TiO2 (rutile), C2/m phase, (111) film under 25% of the coherent epitaxial strain for RhO2 by DD-PBE0 on r2SCAN+rVV10 geometries (remark: not checked against measurements; its symmetry isn't settled) → computed energy gap 3.01 eV
Pca2_1 ZrO2:(Al,Gd) with 3.12% Al and 3.12% Gd on the cation sublattice and 1.56% charge-compensating V_O on the O sublattice, at zero stress, one Zr30AlGdO63 SQS realization, spatially uniform switching, roles of polar and spacer layers exchanged by HSE06 on r2SCAN+rVV10 geometries (remark: 4f levels left out) → computed energy gap (at the transition state) 5.27 eV